First-principles data

r2SCAN meta-GGA predicts that CsCu2RhCl6 in R-3 (at 6 GPa) has a volume of 23 A^3/atom.
DFT-LDA predicts that ordered ZnS0.25Te0.75 in R3m has a theoretical E_gap of 0.4 eV.
DFT (PBEsol) predicts that CO2 in C2 has an E_f of -1.0 eV atom⁻¹.
optPBE-vdW predicts that Co2CrVTa2 in C2/m has a volume of 14 A^3/atom.